Task: estimate the DFT-LDA result for CaHfH6 (C2/m).
Answer: mean distance from the Ca site to its 8 nearest neighbours 2.202 Å